DFT results

We ran rev-vdW-DF2 on Hf(CH3O)(MeCp)2(CH3)(NH) adsorbed on Hf/N-terminated HfN(100) (remark: some starts fell apart, so it may be short-lived) and found that its minimum Hf-Hf bond length between adsorbate and surface is 3.67 Å, its nearest-neighbour C_ads–Hf_surf distance is 2.57 Å, its nearest-neighbour O_ads–Hf_surf distance is 2.21 Å, its nearest-neighbour N_ads–Hf_surf distance is 2.09 Å, its max. Hf-C bond length (adsorbate) is 2.68 Å and its longest C-C bond length in the adsorbate is 1.50 Å.